{"compound": "NiRe2O8", "space_group": "P-3m1", "system": "sheet, 2 layers", "method": "HSE06 hybrid DFT", "electron affinity [eV]": 4.5}
{"compound": "orthorhombic PdRb₂F₃Cl(110) surface", "space_group": "Amm2, orthorhombic", "system": "d_slab = 3.5 Å", "method": "HISS", "electron affinity [eV]": 1.7}